homogeneous gas reaction NbF5 + GeH3 → NbF4 + GeH3F (abstraction route) by r2SCAN-D4//ωB97X-D3(BJ) (remark: the same calculation in ωB97M-V missed its lab check on transition metals' reaction enthalpies) => heat of reaction ΔH at 298 K 19.1 kJ mol⁻¹
gas-phase abstraction Co(EtCp)2 + OH → Co(cyclo[C(CHCH3)CHCHCHCH])(EtCp) + H2O by PW6B95-D3(BJ)//ωB97X-D3(BJ) (remark: the same calculation in ωB97M-V missed its lab check on transition metals' reaction enthalpies) => heat of reaction ΔH at 298 K -127.5 kJ mol⁻¹
protonolysis reaction Ga(CH3)(NH2)2(g) + NH3(g) → Ga(NH2)3(g) + CH4(g) by CCSD(T)//ωB97X-D3(BJ) => heat of reaction ΔH at 298 K -40.4 kJ mol⁻¹
protonolysis reaction PtF6(g) + HCl(g) → PtClF5(g) + HF(g) by PBE0-D3(BJ)//ωB97X-D3(BJ) (remark: the same calculation in ωB97M-V missed its lab check on transition metals' reaction enthalpies; strong spin-orbit coupling is left out) => heat of reaction ΔH at 298 K -81.4 kJ mol⁻¹
vapor-phase conversion of MoH(O)2I and SiH4 into MoH2(O)2 and SiH3I by exchange of ligands by CCSD(T)//ωB97X-D3(BJ) (remark: not checked against measurements) => heat of reaction ΔH at 298 K 83.6 kJ mol⁻¹
the gas-phase protolysis Sn(CH3)3Cl + HCl → Sn(CH3)2Cl2 + CH4 by PBE0-D3(BJ)//ωB97X-D3(BJ) => heat of reaction ΔH at 298 K -113.1 kJ mol⁻¹
gas-phase reaction CoCp(CO) + Si(OH)3(Si(OH)3) → Co(Si(OH)3)2Cp(CO), second reactant: a molecular model of an oxygen vacancy, which is an Si-Si bond; surface modeled: silica by r2SCAN-D4//ωB97X-D3(BJ) (remark: not checked against measurements) => heat of reaction ΔH at 298 K -216.0 kJ mol⁻¹
silyl-transfer reaction MoOF4 + SiHCl3 → MoO(SiCl3)F3 + HF in the gas phase by CCSD(T)//ωB97X-D3(BJ) (remark: not checked against measurements) => heat of reaction ΔH at 298 K 91.3 kJ mol⁻¹
insertion channel of the gas-phase SiCl2 + CuI reaction leading to Cu(SiCl2I) by CCSD(T)//ωB97X-D3(BJ) (remark: the same calculation in ωB97M-V missed its lab check on transition metals' reaction enthalpies) => heat of reaction ΔH at 298 K -125.1 kJ mol⁻¹
the gas-phase silylation Ir(cod)Cp + SiH4 → Ir(SiH3)(cod) + CpH, cod: 1,5-cyclooctadiene by r2SCAN-D4//ωB97X-D3(BJ) (remark: not checked against measurements) => heat of reaction ΔH at 298 K 185.1 kJ mol⁻¹
vapor-phase conversion of PtF6 to Pt(N(CH3)2)F5 by ligand exchange with SiH3N(CH3)2 (byproduct SiH3F) by r2SCAN-D4//ωB97X-D3(BJ) (remark: not checked against measurements; spin-contaminated; a species has a lower, rearranged form; strong spin-orbit coupling is left out) => heat of reaction ΔH at 298 K -354.1 kJ mol⁻¹
the gas-phase insertion GeH4 + SiHCl → GeH3SiH2Cl by PBE0-D3(BJ)//ωB97X-D3(BJ) => heat of reaction ΔH at 298 K -213.1 kJ mol⁻¹